Formula & Space group & Case & Theory & Remark & Result & measured \\
\hline
Al2 N1 P1 & #156 & +2.4% equibiaxial strain in (0001) & r2SCAN & - & elastic strain energy 12.61 meV atom⁻¹; mean in-plane stress (negative in compression) 5.561 GPa & - \\
Hf1 N3 Ta2 & #164 & - & r2SCAN & - & theoretical density 14.77 g cm⁻³; mean nearest-neighbour (NN) spacing 2.215 Å; length of lattice vector a 3.137 Å; cell length c 7.683 Å; average Ta-site bond length (6 nearest neighbors) 2.212 Å & - \\
Pb1 S1 Te1 Zn1 & #160 & - & PBEsol & - & theoretical density 7.176 g cm⁻³; mean nearest-neighbour (NN) spacing 2.699 Å; length of lattice vector a 3.975 Å; average Zn-site bond length (6 nearest neighbors) 2.809 Å & - \\
BaCaHfTiO6 & I-4 & - & PW91 & - & me* 1.84 m_0 & - \\
C1 Fe1 S3 & #167 & - & PBEsol & - & average volume per atom 13.0 Å³ per atom & - \\
C1 N2 Ta3 & #194 & - & MACE-MPA-0 (machine-learned potential) & - & average volume per atom 11.0 Å³ per atom & - \\
LaAgO2 & P63/mmc & at 20 GPa & LDA & - & average volume per atom 16.3 Å³ per atom & - \\
Hf3 O6 Sr1 & #123 & - & PBEsol & - & average volume per atom 13.4 Å³ per atom & - \\
Al1 C1 Mn1 V1 & #164 & ordered P3m1 structure with 0% unlike-atom pairs & PBEsol & - & magnetic moment 0.56 μB per atom & - \\
wurtzite InN & P63mc & +2.4% uniaxial strain along [0001] & PBEsol & - & average transverse strain -0.627 % & - \\
Al5 Ni1 & #12 & +1.5% equibiaxial strain in (001) & r2SCAN & doubtful & elastic strain energy 4.077 meV atom⁻¹ & - \\
Ga2 O8 Sc2 Si1 & #12 & - & SevenNet-0 (machine-learned potential) & - & average volume per atom 11.9 Å³ per atom & - \\
ordered AlP₀.₂₅Sb₀.₇₅ & #115 & +3% [001]/[110] shear strain & HSE06@PBE & - & calculated min. direct gap 1.334 eV & - \\
Al2 Ba1 O6 Ti1 & #123 & - & rigid-ion Morse (force field) & - & second-order elastic constant C11 176.1 GPa; second-order elastic constant C12 243.9 GPa; second-order elastic constant C13 128.3 GPa; second-order elastic constant C33 298.9 GPa; second-order elastic constant C44 6.30 GPa & - \\
Cd2InC & Cmcm & - & MACE-MPA-0 (machine-learned potential) & - & ΔEf 0.84 eV atom⁻¹ & - \\
cubic perovskite SrHfO₃ & - & - & MACE-MPA-0 (machine-learned potential) & - & aggregate compressional wave velocity VP 6.344 km s⁻¹; isotropic aggregate VS 3.670 km s⁻¹; Debye temperature from elastic wave velocities 500.8 K & SrHfO3 (orthorhombic perovskite, Pnma): longitudinal speed of sound = 6118 m/s (ceramic, 298 K, 91% dense, ultrasonic pulse-echo), transverse speed of sound = 3531 m/s, or 3.531 km/s (ceramic, 298 K, 91% dense, ultrasonic pulse-echo), Debye temperature = 490 K (ceramic, from elastic constants, 91% dense, ultrasonic pulse-echo) \\